First-principles data

tetragonal KRb3Li4Te4 (I4mm) was studied in HSE (remark: doubtful), where its hole effective mass mh* harmonically averaged over directions equals 0.792 mₑ.
Within HSE, tetragonal CuAg2InTiSe4 (P-42m) (remark: doubtful) is found to have a hole effective mass mh* harmonically averaged over directions of 1.278 mₑ.
triclinic Ag2Zn2AlGaTe6 (P1) was studied in GGA-PBEsol (remark: doubtful: the gap is so narrow that the bands may be inverted), where its hole effective mass mh* harmonically averaged over directions equals 0.589 mₑ.
Y4N2SSe2 (C2/m) was studied in HSE, where its hole effective mass mh* harmonically averaged over directions equals 0.806 mₑ and its median optical excitation energy equals 6.620 eV.
monoclinic Tl3SeF (P21/m) was studied in r²SCAN, where its hole effective mass mh* harmonically averaged over directions equals 0.554 mₑ.
orthorhombic Na4MgZnCl4Br4 (Immm) was studied in rMS-RPBEl (remark: doubtful), where its hole effective mass mh* harmonically averaged over directions equals 1.479 mₑ.
Sr2CaBN3 (P4/mmm) was studied in rev-vdW-DF2 (remark: doubtful), where its hole effective mass mh* harmonically averaged over directions equals 0.627 mₑ.
Within GGA-PBEsol, monoclinic Mg3ZnHf4N8 (C2) (remark: doubtful: it relaxed to a cell whose proportions differ from the given one's by over 8%) is found to have a hole effective mass mh* harmonically averaged over directions of 1.546 mₑ, a median optical excitation energy of 6.113 eV and a ΔE_mix vs. I-42d ZnHfN2 and I-42d MgHfN2 of 1.039 meV per atom.
trigonal RbLiSnBr6 (P312) was studied in r²SCAN (remark: doubtful), where its hole effective mass mh* harmonically averaged over directions equals 4.133 mₑ.
Within rev-vdW-DF2, monoclinic hafnium tetrachloride (P2/c) (remark: doubtful) is found to have a hole effective mass mh* harmonically averaged over directions of 1.612 mₑ.
Within TASK, K2AgAuS2 (C2/m) is found to have a hole effective mass mh* harmonically averaged over directions of 1.191 mₑ.
Within GGA-PBEsol, orthorhombic ordered PbS0.5Se0.5 (Fmmm) (remark: doubtful: the gap is so narrow that the bands may be inverted) is found to have a hole effective mass mh* harmonically averaged over directions of 0.114 mₑ.
tetragonal Au2ZnAt4 (I-42m) was studied in r²SCAN, where its hole effective mass mh* harmonically averaged over directions equals 0.158 mₑ.
Within WC, BeZnTe2 (I-42d) is found to have a hole effective mass mh* harmonically averaged over directions of 0.249 mₑ.
RbLiRhF6 (P312) was studied in r²SCAN (remark: doubtful), where its hole effective mass mh* harmonically averaged over directions equals 7.444 mₑ.
Within r²SCAN, an isolated sheet of monoclinic In3Ga5Se4S4 (Pm) (2 layers) is found to have a hole effective mass mh* harmonically averaged over directions of 5.723 mₑ.